Within ωB97M-V//ωB97X-D3(BJ), the gas-phase dissociative ionization e⁻ + RuCpEt(CO)2 → RuCp(CO)2⁺ + C2H5 + 2 e⁻ (remark: not checked against measurements) is found to have a thermodynamic threshold (T = 0 K) of 8.98 eV.

Within B2GP-PLYP-D3(BJ)//ωB97X-D3(BJ), the gas-phase dissociative ionization e⁻ + SiCl3(OMe) → SiCl3⁺ + OCH3 + 2 e⁻ (remark: not checked against measurements) is found to have a thermodynamic threshold (T = 0 K) of 12.85 eV.